First-principles data

Crystal	Space group	Case	Functional	Perpendicular relaxation of the outermost selenium atoms away from the slab's central plane [Å]
Sc₅SeS₅	#12	(010) facet, Sc₅SeS₅ termination above Sc₅SeS₅	r²SCAN	0.28